## isolated slab with 5 metal-atom layers built from bulk ferroelectric Pca21 HfO2 in the (111) orientation, top and bottom surfaces each with 3 adsorbed H2O per 45 Å² cell, polar direction c
r2SCAN on r2SCAN+rVV10 geometries results
remark: not checked against measurements; includes the effect of the field from its faces' net charge
slab energy in excess of the bulk crystal and free H2O at 0 K, divided by the total area of both surfaces: 0.067 J/m²
E_form from bulk monoclinic P21/c and free molecular H2O at 0 K: 80.5 meV per cation